Simulation summary

## RhF3 on the Al/Rh-terminated (110) surface of RhAl at an initial C coverage of 7.9 atoms nm⁻², 1.01 nm² cell
r²SCAN+rVV10//rev-vdW-DF2 results
remark: the same calculation in rev-vdW-DF2 missed its lab check on clean surfaces; the surface itself rearranges; a bond is so stretched that an adsorbate may be little more than its pieces; the layer rearranges into a lower form than its reference; an adsorbed state may be short-lived; may include a further rebuilding of the surface; the layer is metastable
adsorption energy (negative values indicate binding): -9.05 eV